amorphous Al2O3 film surface with an areal OH density of 7.2/nm², reaction [C6H6N]* + WF6 → F* + [C6H6N]WF5 at a full inhibitor layer of aniline (bound by aniline + OH* → C6H6N* + H2O; 4.5 per nm²), 1.11 nm² surface unit cell by rev-vdW-DF2//r²SCAN+rVV10 (remark: not checked against measurements; from a constrained structure, not a true saddle; one patch of a glass that a learned potential made; the slab has a lower form; the top may be a constrained point on the way into the layer) → transition-state energy (relative to the separated reactants) 1.62 eV, activation barrier (from the adsorbed state) 1.88 eV
(0001) surface of cobalt with one adatom, reaction Co* + CO(g) → Co(CO)* at the added Co atom (originally bonded to 3 Co), surface unit cell of 1.31 nm² by rev-vdW-DF2//r²SCAN+rVV10 (remark: not checked against measurements; a state may be metastable) → reaction energy of the ligand's uptake -1.38 eV